compound	space group	case	functional	remark	resonant frequency of phonon–defect scattering [THz]
zinc-blende BP	No. 216	Si_i, electrically neutral	r2SCAN + T-matrix	not checked against measurements	4.6
diamond cubic Si	-	F_Si, charge-neutral, 1 unpaired spin, F relaxed off-center to an interstitial-like position next to a vacancy	r2SCAN + T-matrix	not checked against measurements; leaves out scattering by the defect's spin or reorientation; rough, as its spin state depends on the k-points; rough, as an atom is too loosely held to be harmonic	2.1
wurtzite AlN	P63mc	Ca on Al's site, charge -1	PBEsol (partly with r2SCAN force constants) + T-matrix	not checked against measurements; the defect's scattering is probably a little low; a weak resonance can come from the cell's size	4.4
zinc-blende GeSi	F-43m	Ni on Si's site, ordered model, neutral	r2SCAN + T-matrix	not checked against measurements; rough, as its electronic state depends on the k-points; the real, disordered material conducts heat much less well	0.96
BN	F-43m	As on B's site, charge +1, 1 unpaired electron	PBEsol (partly with r2SCAN force constants) + T-matrix	not checked against measurements; the defect's scattering is probably a little low; a weak resonance can come from the cell's size; leaves out scattering by the defect's spin or reorientation; from a small supercell, whose images affect the defect strongly	7.3
zinc-blende AlP	F-43m	C on Al's site, charge +1	PBEsol (partly with r2SCAN force constants) + T-matrix	not checked against measurements; the defect's scattering is probably a little low; a weak resonance can come from the cell's size	6.1
4H-CSi	-	Sn_Si, 4H structure, h site of the Si sublattice, charge-neutral defect	HSE06 (partly with r2SCAN force constants) + T-matrix	not checked against measurements; from a small supercell, whose images affect the defect strongly	4.7
C	Fd-3m	interstitial Co, charge -1	r2SCAN + T-matrix	not checked against measurements	6.0
alpha-Al2O3	-	F_i, q = -1	PBEsol (partly with r2SCAN force constants) + T-matrix	not checked against measurements; the defect's scattering is probably a little low; a weak resonance can come from the cell's size	5.1
B3 AlAs	-	S_As, q = +1	PBEsol (partly with r2SCAN force constants) + T-matrix	not checked against measurements; the defect's scattering is probably a little low; a weak resonance can come from the cell's size	4.1
zinc-blende AsB	-	Al_B, electrically neutral	HSE06 (partly with r2SCAN force constants) + T-matrix	not checked against measurements	4.1
rutile O2Sn	-	Y_Sn, q = -1	PBEsol (partly with r2SCAN force constants) + T-matrix	not checked against measurements; the defect's scattering is probably a little low; a weak resonance can come from the cell's size	2.2
rhombohedral GaInO4Zn	No. 160	W_In, ordered model, q = +3	r2SCAN + T-matrix	not checked against measurements; the defect's scattering is probably a little low; a weak resonance can come from the cell's size; the change in the bonds probably reaches beyond the atoms calculated; the real, disordered material conducts heat much less well	1.6
zinc-blende AsGa	-	Y_Ga, electrically neutral	PBEsol (partly with r2SCAN force constants) + T-matrix	not checked against measurements; from a small supercell, whose images affect the defect strongly	1.3
monoclinic Ga2O3	-	Cu_i, q = +1	HSE06 (partly with r2SCAN force constants) + T-matrix	not checked against measurements; the defect's scattering is probably a little low; a weak resonance can come from the cell's size	1.9
alpha-BeO	-	Zn_Be, q = -2	r2SCAN + T-matrix	not checked against measurements; the defect's scattering is probably a little low; a weak resonance can come from the cell's size	4.0